First-principles data

crystal, space group, functional, remark, formation energy [eV atom⁻¹], measured
Na2InGaTe4, I-42m, rSCAN, doubtful: it includes the strain energy of another functional's geometry, -0.7, -
Y3Si2, "R-3m, rhombohedral", rVV10, -, -0.3, -
full-Heusler Co2MnSb, -, r²SCAN+rVV10, -, -0.2, -
Sc8CuRuRh2, "I4/mmm, tetragonal", HSE06, -, -0.6, -
ZrNbTiN3, P-3m1, vdW-DF, doubtful: it includes the strain energy of another functional's geometry, -1.7, -
Ba2ZrPtO6, "Fm-3m, cubic", PBEsol, -, -2.6, -
Cd2Zn4SOTe4, "C2, monoclinic", SevenNet-l3i5 (machine-learned potential), -, -0.6, -
SiO2, "I-42d, tetragonal", HSE06, doubtful: it includes the strain energy of another functional's geometry, -2.9, "SiO2 (α-quartz, P3121): formation enthalpy = -911 kJ/mol, or -3.15 eV/atom (298 K)"
In2Te5, I4/m, LDA, -, -0.2, In2Te5 (phase not stated): formation enthalpy = -175.3 kJ/mol (298.15 K)
Ba2SrIn4O9, "R32, rhombohedral", PBEsol+D3, -, -2.2, -
Ba2AgCuSb2, P-6m2, rev-vdW-DF2, -, -0.7, -
LaGa2Sb, "P4/mmm, tetragonal", vdW-DF-C09, doubtful: it includes the strain energy of another functional's geometry, -0.6, -
MgAuZn, Pm, PET-MAD-S 1.6 (machine-learned potential), -, -0.3, -
HfTiPd4Al2, "P-6m2, hexagonal", PBEsol, -, -0.8, -
half-Heusler HfIrSb, "F-43m, cubic", RPA@r²SCAN, -, -1.0, -
AgGaZn5, "P4/mmm, tetragonal", r²SCAN, -, 0.1, -